Within SevenNet-l3i5 (machine-learned potential), lutetium pyrogermanate (Lu2Ge2O7) [#12] (remark: without LO-TO splitting) is found to have a highest-frequency Γ mode without LO–TO splitting of 927 cm⁻¹.
SrLu2S2H4 [#139] (+1% uniaxial strain along [100]) was studied in CHGNet 0.3.0 (machine-learned potential) (remark: without LO-TO splitting), where its highest-frequency Γ mode without LO–TO splitting equals 1131 cm⁻¹.
Within rVV10, zinc iodide (ZnI2) [#164] (on the lattice of ZnAt2) (remark: without LO-TO splitting) is found to have a highest-frequency Γ mode without LO–TO splitting of 138 cm⁻¹.
Within DFT-r2SCAN, ordered Hg0.4Cd0.6S0.8Se0.2 [#160] (remark: without LO-TO splitting) is found to have a highest-frequency Γ mode without LO–TO splitting of 290 cm⁻¹.
Within HISS, NbRh [P4/mmm] (remark: without LO-TO splitting) is found to have a highest-frequency Γ mode without LO–TO splitting of 231 cm⁻¹.
MgSc2Se4 [R-3m] was studied in DFT (LDA) (remark: without LO-TO splitting), where its highest-frequency Γ mode without LO–TO splitting equals 357 cm⁻¹.
Pb4Zr3O10 [#139] was studied in DFT-r2SCAN (remark: without LO-TO splitting), where its highest-frequency Γ mode without LO–TO splitting equals 734 cm⁻¹.
Within DFT-r2SCAN, NbIrPb [#216] (remark: without LO-TO splitting) is found to have a highest-frequency Γ mode without LO–TO splitting of 180 cm⁻¹.